1. Mo₂Nb₃Ru in Cmmm: DFT-HSE06 (remark: doubtful: it includes the strain energy of another functional's geometry) formation energy per atom -0.30 eV/atom
2. LaPtI in P-3m1, sheet, 1 layer: rVV10 formation energy per atom -1.44 eV/atom
3. C₅TaTi₄ in I4/m: DFT-HSE06 (remark: doubtful: it includes the strain energy of another functional's geometry) formation energy per atom -1.02 eV/atom
4. ordered Sr₂Mg₀.₅Zn₀.₅Sb₂ in Cm: DFT-r2SCAN formation energy per atom -1.05 eV/atom
5. Sc₆SiZn₅ in Cmmm: PET-OMAD-S (machine-learned potential) formation energy per atom -0.47 eV/atom
6. Al₆CoRh₂Ru₃ in Immm: DFT-HSE06 (remark: doubtful: it includes the strain energy of another functional's geometry) formation energy per atom -1.01 eV/atom
7. As₄Pt₄Zr₃ in I4̄2m: AM05 (remark: doubtful: it includes the strain energy of another functional's geometry) formation energy per atom -0.75 eV/atom
8. antiperovskite OSnSr₃ in Pm3̄m: DFT-r2SCAN formation energy per atom -1.71 eV/atom
9. disilicon carbide in I4₁/amd: DFT-PBEsol formation energy per atom 0.17 eV/atom
10. Bi₃SSc₅ in P6₃/mcm: DFT-PBEsol formation energy per atom -1.03 eV/atom
11. SrPt2As2 in P21/c: DFT-HSE06 (remark: doubtful: it includes the strain energy of another functional's geometry) formation energy per atom -0.90 eV/atom
12. TiCu3AgAl in Amm2: OFR2 (remark: doubtful: it includes the strain energy of another functional's geometry) formation energy per atom -0.13 eV/atom
13. Zr4In2N in I41/amd: DFT-HSE06 (remark: doubtful: it includes the strain energy of another functional's geometry) formation energy per atom -0.80 eV/atom
14. BiIn₂Sb in I4̄2d: DFT (LDA) formation energy per atom -0.03 eV/atom
15. Mg3HfNi4 in P4/mmm: DFT-PBEsol formation energy per atom -0.21 eV/atom
16. manganese mononitride in I4/m: DFT-PBEsol formation energy per atom -0.41 eV/atom
17. IrNiPtRuSi₄ in Ima2: PET-OMat-S (machine-learned potential) formation energy per atom -0.52 eV/atom
18. sodium hydrogen sulfide in R3m: DFT-r2SCAN formation energy per atom -0.82 eV/atom; vs experiment: NaHS (R-3m): formation enthalpy -56.76 kcal/mol
19. CoRu₃Si₄Zr₄ in P1̄: DFT-r2SCAN formation energy per atom -0.88 eV/atom
20. LuO₂P₂YZn₂ in P2/m: DFT-PBEsol formation energy per atom -1.90 eV/atom
21. Pt₂SnSr₅ in I4/mcm: AM05 (remark: doubtful: it includes the strain energy of another functional's geometry) formation energy per atom -0.62 eV/atom
22. Ag3Cu in P4/mmm: MS1 (remark: doubtful: it includes the strain energy of another functional's geometry) formation energy per atom 0.06 eV/atom
23. BaLaTe₂ in R3̄m: r2SCAN+SOC (remark: doubtful: it includes the strain energy of another functional's geometry) formation energy per atom -1.94 eV/atom
24. Sr5Ta4O15 in P-3m1: GAM (remark: doubtful: it includes the strain energy of another functional's geometry) formation energy per atom -2.61 eV/atom